Task: estimate the G0W0@ωB97X-D3(BJ)//ωB97X-D3(BJ) result for gaseous SiCl3(NHMe) (name: trichloro(methylamino)silane).
Answer: binding energy of occupied level 1 (counted from the highest, with levels of like energy grouped) 10.1 eV, binding energy of occupied level 2 (counted from the highest, with levels of like energy grouped) 11.7 eV, binding energy of occupied level 3 (counted from the highest, with levels of like energy grouped) 12.1 eV, binding energy of occupied level 4 (counted from the highest, with levels of like energy grouped) 12.6 eV, binding energy of occupied level 5 (counted from the highest, with levels of like energy grouped) 12.8 eV and binding energy of occupied level 6 (counted from the highest, with levels of like energy grouped) 14.0 eV

Q: What does G0W0@ωB97X-D3(BJ)//ωB97X-D3(BJ) give for gaseous SiCl2(NMe3) (name: dichloro(trimethylamine)silicon)?
A: The binding energy of occupied level 1 (counted from the highest, with levels of like energy grouped) is 8.3 eV, the binding energy of occupied level 2 (counted from the highest, with levels of like energy grouped) is 10.6 eV, the binding energy of occupied level 3 (counted from the highest, with levels of like energy grouped) is 11.1 eV, the binding energy of occupied level 4 (counted from the highest, with levels of like energy grouped) is 11.2 eV, the binding energy of occupied level 5 (counted from the highest, with levels of like energy grouped) is 11.9 eV and the binding energy of occupied level 6 (counted from the highest, with levels of like energy grouped) is 12.4 eV.

Q: What does G0W0@ωB97X-D3(BJ)//ωB97X-D3(BJ) give for gaseous SnHBr2 (name: dibromohydridotin) (remark: not checked against measurements)?
A: The binding energy of occupied level 1 (counted from the highest, with levels of like energy grouped) is 9.0 eV, the binding energy of occupied level 2 (counted from the highest, with levels of like energy grouped) is 10.8 eV, the binding energy of occupied level 3 (counted from the highest, with levels of like energy grouped) is 11.0 eV, the binding energy of occupied level 4 (counted from the highest, with levels of like energy grouped) is 11.3 eV, the binding energy of occupied level 5 (counted from the highest, with levels of like energy grouped) is 11.7 eV and the binding energy of occupied level 6 (counted from the highest, with levels of like energy grouped) is 12.2 eV.

Task: estimate the G0W0@ωB97X-D3(BJ)//ωB97X-D3(BJ) result for gaseous Co(O2CH) (name: (formato)cobalt) (remark: not checked against measurements).
Answer: binding energy of occupied level 1 (counted from the highest, with levels of like energy grouped) 7.6 eV, binding energy of occupied level 2 (counted from the highest, with levels of like energy grouped) 7.9 eV, binding energy of occupied level 3 (counted from the highest, with levels of like energy grouped) 8.2 eV, binding energy of occupied level 4 (counted from the highest, with levels of like energy grouped) 9.1 eV, binding energy of occupied level 5 (counted from the highest, with levels of like energy grouped) 9.4 eV and binding energy of occupied level 6 (counted from the highest, with levels of like energy grouped) 9.7 eV

Task: estimate the G0W0@ωB97X-D3(BJ)//ωB97X-D3(BJ) result for gaseous Se(SiMe3)2 (name: bis(trimethylsilyl)selenium).
Answer: binding energy of occupied level 1 (counted from the highest, with levels of like energy grouped) 8.4 eV, binding energy of occupied level 2 (counted from the highest, with levels of like energy grouped) 9.7 eV, binding energy of occupied level 3 (counted from the highest, with levels of like energy grouped) 10.2 eV, binding energy of occupied level 4 (counted from the highest, with levels of like energy grouped) 11.0 eV, binding energy of occupied level 5 (counted from the highest, with levels of like energy grouped) 11.3 eV and binding energy of occupied level 6 (counted from the highest, with levels of like energy grouped) 13.6 eV

Task: estimate the G0W0@ωB97X-D3(BJ)//ωB97X-D3(BJ) result for gaseous CuCl(NMe3) (name: chloro(trimethylamine)copper) (remark: not checked against measurements).
Answer: binding energy of occupied level 1 (counted from the highest, with levels of like energy grouped) 8.5 eV, binding energy of occupied level 2 (counted from the highest, with levels of like energy grouped) 8.8 eV, binding energy of occupied level 3 (counted from the highest, with levels of like energy grouped) 9.6 eV, binding energy of occupied level 4 (counted from the highest, with levels of like energy grouped) 10.4 eV, binding energy of occupied level 5 (counted from the highest, with levels of like energy grouped) 10.7 eV and binding energy of occupied level 6 (counted from the highest, with levels of like energy grouped) 12.3 eV

Task: estimate the G0W0@ωB97X-D3(BJ)//ωB97X-D3(BJ) result for gaseous MoCl5(SMe2) (name: pentachloro(dimethyl sulfide)molybdenum) (remark: not checked against measurements).
Answer: binding energy of occupied level 1 (counted from the highest, with levels of like energy grouped) 9.0 eV, binding energy of occupied level 2 (counted from the highest, with levels of like energy grouped) 10.3 eV, binding energy of occupied level 3 (counted from the highest, with levels of like energy grouped) 10.5 eV, binding energy of occupied level 4 (counted from the highest, with levels of like energy grouped) 11.0 eV, binding energy of occupied level 5 (counted from the highest, with levels of like energy grouped) 11.2 eV and binding energy of occupied level 6 (counted from the highest, with levels of like energy grouped) 11.6 eV

Q: What does G0W0@ωB97X-D3(BJ)//ωB97X-D3(BJ) give for gaseous AsH2(OEt) (name: ethoxyarsine)?
A: The binding energy of occupied level 1 (counted from the highest, with levels of like energy grouped) is 10.3 eV, the binding energy of occupied level 2 (counted from the highest, with levels of like energy grouped) is 10.6 eV, the binding energy of occupied level 3 (counted from the highest, with levels of like energy grouped) is 11.6 eV, the binding energy of occupied level 4 (counted from the highest, with levels of like energy grouped) is 12.7 eV, the binding energy of occupied level 5 (counted from the highest, with levels of like energy grouped) is 13.8 eV and the binding energy of occupied level 6 (counted from the highest, with levels of like energy grouped) is 13.9 eV.

Q: What does G0W0@ωB97X-D3(BJ)//ωB97X-D3(BJ) give for gaseous SiH3(NHtBu) (name: (tert-butylamino)silane)?
A: The binding energy of occupied level 1 (counted from the highest, with levels of like energy grouped) is 9.1 eV, the binding energy of occupied level 2 (counted from the highest, with levels of like energy grouped) is 11.8 eV, the binding energy of occupied level 3 (counted from the highest, with levels of like energy grouped) is 12.2 eV, the binding energy of occupied level 4 (counted from the highest, with levels of like energy grouped) is 12.5 eV, the binding energy of occupied level 5 (counted from the highest, with levels of like energy grouped) is 12.9 eV and the binding energy of occupied level 6 (counted from the highest, with levels of like energy grouped) is 13.3 eV.

Q: What does G0W0@ωB97X-D3(BJ)//ωB97X-D3(BJ) give for gaseous CBr (name: bromomethylidyne radical) (remark: not checked against measurements)?
A: The binding energy of occupied level 1 (counted from the highest, with levels of like energy grouped) is 9.1 eV, the binding energy of occupied level 2 (counted from the highest, with levels of like energy grouped) is 11.8 eV, the binding energy of occupied level 3 (counted from the highest, with levels of like energy grouped) is 12.5 eV, the binding energy of occupied level 4 (counted from the highest, with levels of like energy grouped) is 12.5 eV, the binding energy of occupied level 5 (counted from the highest, with levels of like energy grouped) is 12.9 eV and the binding energy of occupied level 6 (counted from the highest, with levels of like energy grouped) is 13.4 eV.

Q: What does G0W0@ωB97X-D3(BJ)//ωB97X-D3(BJ) give for gaseous ZrEt4 (name: tetraethylzirconium) (remark: not checked against measurements)?
A: The binding energy of occupied level 1 (counted from the highest, with levels of like energy grouped) is 8.9 eV, the binding energy of occupied level 2 (counted from the highest, with levels of like energy grouped) is 12.3 eV, the binding energy of occupied level 3 (counted from the highest, with levels of like energy grouped) is 12.7 eV, the binding energy of occupied level 4 (counted from the highest, with levels of like energy grouped) is 14.2 eV, the binding energy of occupied level 5 (counted from the highest, with levels of like energy grouped) is 14.6 eV and the binding energy of occupied level 6 (counted from the highest, with levels of like energy grouped) is 15.0 eV.

Task: estimate the G0W0@ωB97X-D3(BJ)//ωB97X-D3(BJ) result for gaseous ReO(NH2) (name: amidooxorhenium) (remark: not checked against measurements).
Answer: binding energy of occupied level 1 (counted from the highest, with levels of like energy grouped) 7.5 eV, binding energy of occupied level 2 (counted from the highest, with levels of like energy grouped) 8.6 eV, binding energy of occupied level 3 (counted from the highest, with levels of like energy grouped) 8.9 eV, binding energy of occupied level 4 (counted from the highest, with levels of like energy grouped) 9.2 eV, binding energy of occupied level 5 (counted from the highest, with levels of like energy grouped) 11.2 eV and binding energy of occupied level 6 (counted from the highest, with levels of like energy grouped) 11.7 eV

Task: estimate the G0W0@ωB97X-D3(BJ)//ωB97X-D3(BJ) result for gaseous SiClI3 (name: chlorotriiodosilane).
Answer: binding energy of occupied level 1 (counted from the highest, with levels of like energy grouped) 9.7 eV, binding energy of occupied level 2 (counted from the highest, with levels of like energy grouped) 10.0 eV, binding energy of occupied level 3 (counted from the highest, with levels of like energy grouped) 10.7 eV, binding energy of occupied level 4 (counted from the highest, with levels of like energy grouped) 11.9 eV, binding energy of occupied level 5 (counted from the highest, with levels of like energy grouped) 13.5 eV and binding energy of occupied level 6 (counted from the highest, with levels of like energy grouped) 14.0 eV

Task: estimate the G0W0@ωB97X-D3(BJ)//ωB97X-D3(BJ) result for gaseous ZrCp2Cl (name: chlorobis(cyclopentadienyl)zirconium) (remark: not checked against measurements).
Answer: binding energy of occupied level 1 (counted from the highest, with levels of like energy grouped) 6.1 eV, binding energy of occupied level 2 (counted from the highest, with levels of like energy grouped) 8.7 eV, binding energy of occupied level 3 (counted from the highest, with levels of like energy grouped) 9.1 eV, binding energy of occupied level 4 (counted from the highest, with levels of like energy grouped) 9.5 eV, binding energy of occupied level 5 (counted from the highest, with levels of like energy grouped) 10.6 eV and binding energy of occupied level 6 (counted from the highest, with levels of like energy grouped) 10.8 eV

Q: What does G0W0@ωB97X-D3(BJ)//ωB97X-D3(BJ) give for gaseous MnOBr2 (name: dibromooxomanganese) (remark: not checked against measurements)?
A: The binding energy of occupied level 1 (counted from the highest, with levels of like energy grouped) is 10.8 eV, the binding energy of occupied level 2 (counted from the highest, with levels of like energy grouped) is 10.9 eV, the binding energy of occupied level 3 (counted from the highest, with levels of like energy grouped) is 10.9 eV, the binding energy of occupied level 4 (counted from the highest, with levels of like energy grouped) is 11.0 eV, the binding energy of occupied level 5 (counted from the highest, with levels of like energy grouped) is 11.4 eV and the binding energy of occupied level 6 (counted from the highest, with levels of like energy grouped) is 11.4 eV.

Q: What does G0W0@ωB97X-D3(BJ)//ωB97X-D3(BJ) give for gaseous InHI (name: hydridoiodoindium) (remark: not checked against measurements)?
A: The binding energy of occupied level 1 (counted from the highest, with levels of like energy grouped) is 8.1 eV, the binding energy of occupied level 2 (counted from the highest, with levels of like energy grouped) is 9.7 eV, the binding energy of occupied level 3 (counted from the highest, with levels of like energy grouped) is 9.8 eV, the binding energy of occupied level 4 (counted from the highest, with levels of like energy grouped) is 10.4 eV, the binding energy of occupied level 5 (counted from the highest, with levels of like energy grouped) is 11.1 eV and the binding energy of occupied level 6 (counted from the highest, with levels of like energy grouped) is 13.4 eV.

Q: What does G0W0@ωB97X-D3(BJ)//ωB97X-D3(BJ) give for gaseous TaCl4(StBu) (name: (tert-butanethiolato)tetrachlorotantalum) (remark: not checked against measurements)?
A: The binding energy of occupied level 1 (counted from the highest, with levels of like energy grouped) is 9.9 eV, the binding energy of occupied level 2 (counted from the highest, with levels of like energy grouped) is 10.4 eV, the binding energy of occupied level 3 (counted from the highest, with levels of like energy grouped) is 11.1 eV, the binding energy of occupied level 4 (counted from the highest, with levels of like energy grouped) is 11.3 eV, the binding energy of occupied level 5 (counted from the highest, with levels of like energy grouped) is 11.6 eV and the binding energy of occupied level 6 (counted from the highest, with levels of like energy grouped) is 12.3 eV.

Task: estimate the G0W0@ωB97X-D3(BJ)//ωB97X-D3(BJ) result for gaseous ZnEt(OH) (name: ethyl(hydroxo)zinc).
Answer: binding energy of occupied level 1 (counted from the highest, with levels of like energy grouped) 10.1 eV

Q: What does G0W0@ωB97X-D3(BJ)//ωB97X-D3(BJ) give for gaseous WO2Et2 (name: diethyldioxotungsten) (remark: not checked against measurements)?
A: The binding energy of occupied level 1 (counted from the highest, with levels of like energy grouped) is 10.3 eV, the binding energy of occupied level 2 (counted from the highest, with levels of like energy grouped) is 10.9 eV, the binding energy of occupied level 3 (counted from the highest, with levels of like energy grouped) is 11.1 eV, the binding energy of occupied level 4 (counted from the highest, with levels of like energy grouped) is 12.2 eV, the binding energy of occupied level 5 (counted from the highest, with levels of like energy grouped) is 12.5 eV and the binding energy of occupied level 6 (counted from the highest, with levels of like energy grouped) is 13.2 eV.

Task: estimate the G0W0@ωB97X-D3(BJ)//ωB97X-D3(BJ) result for gaseous As(SH) (name: (sulfanyl)arsenic) (remark: not checked against measurements).
Answer: binding energy of occupied level 1 (counted from the highest, with levels of like energy grouped) 8.3 eV, binding energy of occupied level 2 (counted from the highest, with levels of like energy grouped) 9.3 eV, binding energy of occupied level 3 (counted from the highest, with levels of like energy grouped) 10.3 eV, binding energy of occupied level 4 (counted from the highest, with levels of like energy grouped) 11.2 eV, binding energy of occupied level 5 (counted from the highest, with levels of like energy grouped) 11.7 eV and binding energy of occupied level 6 (counted from the highest, with levels of like energy grouped) 14.0 eV

Q: What does G0W0@ωB97X-D3(BJ)//ωB97X-D3(BJ) give for gaseous Hnacnac (name: N,N'-dimethyl-2,4-pentanediimine (enamine))?
A: The binding energy of occupied level 1 (counted from the highest, with levels of like energy grouped) is 7.2 eV, the binding energy of occupied level 2 (counted from the highest, with levels of like energy grouped) is 8.9 eV, the binding energy of occupied level 3 (counted from the highest, with levels of like energy grouped) is 9.9 eV, the binding energy of occupied level 4 (counted from the highest, with levels of like energy grouped) is 11.5 eV, the binding energy of occupied level 5 (counted from the highest, with levels of like energy grouped) is 12.3 eV and the binding energy of occupied level 6 (counted from the highest, with levels of like energy grouped) is 13.0 eV.

Task: estimate the G0W0@ωB97X-D3(BJ)//ωB97X-D3(BJ) result for gaseous AlBr3(C2H4) (name: tribromo(ethylene)aluminium).
Answer: binding energy of occupied level 1 (counted from the highest, with levels of like energy grouped) 10.4 eV

Q: What does G0W0@ωB97X-D3(BJ)//ωB97X-D3(BJ) give for gaseous BOCl (name: chlorooxoboron)?
A: The binding energy of occupied level 1 (counted from the highest, with levels of like energy grouped) is 12.9 eV, the binding energy of occupied level 2 (counted from the highest, with levels of like energy grouped) is 14.8 eV, the binding energy of occupied level 3 (counted from the highest, with levels of like energy grouped) is 15.2 eV and the binding energy of occupied level 4 (counted from the highest, with levels of like energy grouped) is 17.6 eV.

Q: What does G0W0@ωB97X-D3(BJ)//ωB97X-D3(BJ) give for gaseous SbBr2 (name: antimony dibromide) (remark: not checked against measurements)?
A: The binding energy of occupied level 1 (counted from the highest, with levels of like energy grouped) is 8.3 eV, the binding energy of occupied level 2 (counted from the highest, with levels of like energy grouped) is 10.4 eV, the binding energy of occupied level 3 (counted from the highest, with levels of like energy grouped) is 10.7 eV, the binding energy of occupied level 4 (counted from the highest, with levels of like energy grouped) is 11.1 eV, the binding energy of occupied level 5 (counted from the highest, with levels of like energy grouped) is 11.4 eV and the binding energy of occupied level 6 (counted from the highest, with levels of like energy grouped) is 12.0 eV.

Q: What does G0W0@ωB97X-D3(BJ)//ωB97X-D3(BJ) give for gaseous TaS2 (name: tantalum disulfide) (remark: not checked against measurements)?
A: The binding energy of occupied level 1 (counted from the highest, with levels of like energy grouped) is 8.4 eV, the binding energy of occupied level 2 (counted from the highest, with levels of like energy grouped) is 9.0 eV, the binding energy of occupied level 3 (counted from the highest, with levels of like energy grouped) is 10.0 eV, the binding energy of occupied level 4 (counted from the highest, with levels of like energy grouped) is 10.2 eV, the binding energy of occupied level 5 (counted from the highest, with levels of like energy grouped) is 10.6 eV and the binding energy of occupied level 6 (counted from the highest, with levels of like energy grouped) is 10.9 eV.

Task: estimate the G0W0@ωB97X-D3(BJ)//ωB97X-D3(BJ) result for gaseous MoCl3Br2 (name: dibromotrichloromolybdenum) (remark: not checked against measurements).
Answer: binding energy of occupied level 1 (counted from the highest, with levels of like energy grouped) 9.4 eV, binding energy of occupied level 2 (counted from the highest, with levels of like energy grouped) 10.2 eV, binding energy of occupied level 3 (counted from the highest, with levels of like energy grouped) 10.5 eV, binding energy of occupied level 4 (counted from the highest, with levels of like energy grouped) 10.7 eV, binding energy of occupied level 5 (counted from the highest, with levels of like energy grouped) 11.0 eV and binding energy of occupied level 6 (counted from the highest, with levels of like energy grouped) 11.1 eV

Task: estimate the G0W0@ωB97X-D3(BJ)//ωB97X-D3(BJ) result for gaseous SbCl2(NCO) (name: dichloro(isocyanato)antimony).
Answer: binding energy of occupied level 1 (counted from the highest, with levels of like energy grouped) 11.0 eV

Task: estimate the G0W0@ωB97X-D3(BJ)//ωB97X-D3(BJ) result for gaseous Ti(OtBu) (name: (tert-butoxo)titanium) (remark: not checked against measurements; a ground state's spin is unsure).
Answer: binding energy of occupied level 1 (counted from the highest, with levels of like energy grouped) 6.0 eV, binding energy of occupied level 2 (counted from the highest, with levels of like energy grouped) 6.6 eV, binding energy of occupied level 3 (counted from the highest, with levels of like energy grouped) 8.1 eV, binding energy of occupied level 4 (counted from the highest, with levels of like energy grouped) 10.6 eV, binding energy of occupied level 5 (counted from the highest, with levels of like energy grouped) 12.7 eV and binding energy of occupied level 6 (counted from the highest, with levels of like energy grouped) 13.2 eV

Q: What does G0W0@ωB97X-D3(BJ)//ωB97X-D3(BJ) give for gaseous SiH2(CO) (name: carbonyldihydridosilicon)?
A: The binding energy of occupied level 1 (counted from the highest, with levels of like energy grouped) is 9.0 eV, the binding energy of occupied level 2 (counted from the highest, with levels of like energy grouped) is 12.2 eV, the binding energy of occupied level 3 (counted from the highest, with levels of like energy grouped) is 14.0 eV, the binding energy of occupied level 4 (counted from the highest, with levels of like energy grouped) is 17.1 eV and the binding energy of occupied level 5 (counted from the highest, with levels of like energy grouped) is 18.6 eV.

Q: What does G0W0@ωB97X-D3(BJ)//ωB97X-D3(BJ) give for gaseous Mo(C4H6)(CO)4 (name: (butadiene)tetracarbonylmolybdenum) (remark: not checked against measurements)?
A: The binding energy of occupied level 1 (counted from the highest, with levels of like energy grouped) is 7.5 eV, the binding energy of occupied level 2 (counted from the highest, with levels of like energy grouped) is 8.0 eV, the binding energy of occupied level 3 (counted from the highest, with levels of like energy grouped) is 8.3 eV, the binding energy of occupied level 4 (counted from the highest, with levels of like energy grouped) is 10.0 eV, the binding energy of occupied level 5 (counted from the highest, with levels of like energy grouped) is 12.0 eV and the binding energy of occupied level 6 (counted from the highest, with levels of like energy grouped) is 13.5 eV.

Task: estimate the G0W0@ωB97X-D3(BJ)//ωB97X-D3(BJ) result for gaseous ReI3 (name: rhenium triiodide) (remark: not checked against measurements).
Answer: binding energy of occupied level 1 (counted from the highest, with levels of like energy grouped) 8.1 eV, binding energy of occupied level 2 (counted from the highest, with levels of like energy grouped) 8.8 eV, binding energy of occupied level 3 (counted from the highest, with levels of like energy grouped) 9.0 eV, binding energy of occupied level 4 (counted from the highest, with levels of like energy grouped) 9.3 eV, binding energy of occupied level 5 (counted from the highest, with levels of like energy grouped) 9.6 eV and binding energy of occupied level 6 (counted from the highest, with levels of like energy grouped) 10.1 eV

Q: What does G0W0@ωB97X-D3(BJ)//ωB97X-D3(BJ) give for gaseous ZrCl4(AsH3) (name: (arsine)tetrachlorozirconium) (remark: not checked against measurements)?
A: The binding energy of occupied level 1 (counted from the highest, with levels of like energy grouped) is 10.6 eV, the binding energy of occupied level 2 (counted from the highest, with levels of like energy grouped) is 11.5 eV, the binding energy of occupied level 3 (counted from the highest, with levels of like energy grouped) is 11.8 eV, the binding energy of occupied level 4 (counted from the highest, with levels of like energy grouped) is 12.3 eV, the binding energy of occupied level 5 (counted from the highest, with levels of like energy grouped) is 12.6 eV and the binding energy of occupied level 6 (counted from the highest, with levels of like energy grouped) is 13.1 eV.